Computed values

At the DFT (r2SCAN) level, Ba$_{10}$Ru$_{6}$O$_{31}$ [P31m, #157] (temperature: 300) shows a 4-phonon to total scattering rate ratio for heat-carrying modes (phonon BTE, r2SCAN, 300 K) of 9.8 % and a MFP below which phonons contribute 50% of κ$_{lat}$ at room temperature (r²SCAN, BTE) of 26.3 nm.
At the r2SCAN+rVV10 level, BaBe8As2P4 [Immm] (temperature: 300) shows a 4-phonon to total scattering rate ratio for heat-carrying modes (phonon BTE, r2SCAN, 300 K) of 7.5 % and a MFP below which phonons contribute 50% of κ$_{lat}$ at room temperature (r²SCAN, BTE) of 14.8 nm.
According to DFT (r2SCAN), SrCoN [P4/mmm, #123] (temperature: 300) has a 4-phonon to total scattering rate ratio for heat-carrying modes (phonon BTE, r2SCAN, 300 K) of 13.8 % and a MFP below which phonons contribute 50% of κ$_{lat}$ at room temperature (r²SCAN, BTE) of 66.0 nm.
According to DFT (r2SCAN), Li3NbO4 [I-43m] has a 4-phonon to total scattering rate ratio for heat-carrying modes (phonon BTE, r2SCAN, 300 K) of 5.7 %.
According to DFT (r2SCAN), Ca3N2 [Ia-3] has a 4-phonon to total scattering rate ratio for heat-carrying modes (phonon BTE, r2SCAN, 300 K) of 2.5 %.
At the r2SCAN+rVV10 level, KTl$_{3}$Mn$_{2}$Sn$_{2}$Te$_{8}$ [P222, #16] (temperature: 300) shows a 4-phonon to total scattering rate ratio for heat-carrying modes (phonon BTE, r2SCAN, 300 K) of 29.1 % and a MFP below which phonons contribute 50% of κ$_{lat}$ at room temperature (r²SCAN, BTE) of 7.2 nm.
According to DFT (r2SCAN), ZnWN$_{2}$ [R3m, #160] (temperature: 300) has a 4-phonon to total scattering rate ratio for heat-carrying modes (phonon BTE, r2SCAN, 300 K) of 11.0 % and a MFP below which phonons contribute 50% of κ$_{lat}$ at room temperature (r²SCAN, BTE) of 40.4 nm.
At the DFT (r2SCAN) level, Gd2YH3O3 [Imm2] (temperature: 300) shows a 4-phonon to total scattering rate ratio for heat-carrying modes (phonon BTE, r2SCAN, 300 K) of 3.9 % and a MFP below which phonons contribute 50% of κ$_{lat}$ at room temperature (r²SCAN, BTE) of 175.2 nm.
At the r2SCAN+rVV10 level, HfTe5 [Cmcm] (temperature: 300) shows a 4-phonon to total scattering rate ratio for heat-carrying modes (phonon BTE, r2SCAN, 300 K) of 9.8 % and a MFP below which phonons contribute 50% of κ$_{lat}$ at room temperature (r²SCAN, BTE) of 19.8 nm.
At the r2SCAN+D4 level, PtGa$_{2}$V$_{2}$Te$_{7}$ [P6$_{3}$/mmc, #194] shows a 4-phonon to total scattering rate ratio for heat-carrying modes (phonon BTE, r2SCAN, 300 K) of 8.0 % and a MFP below which phonons contribute 50% of κ$_{lat}$ at room temperature (r²SCAN, BTE) of 57.8 nm.
At the DFT (r2SCAN) level, Mg4B6O13 [I-43m] (temperature: 300) shows a 4-phonon to total scattering rate ratio for heat-carrying modes (phonon BTE, r2SCAN, 300 K) of 3.4 % and a MFP below which phonons contribute 50% of κ$_{lat}$ at room temperature (r²SCAN, BTE) of 92.6 nm.
According to DFT (r2SCAN), La$_{2}$Lu(BO$_{3}$)$_{3}$ [P2$_{1}$/c, #14] (temperature: 300) has a 4-phonon to total scattering rate ratio for heat-carrying modes (phonon BTE, r2SCAN, 300 K) of 7.6 % and a MFP below which phonons contribute 50% of κ$_{lat}$ at room temperature (r²SCAN, BTE) of 18.3 nm.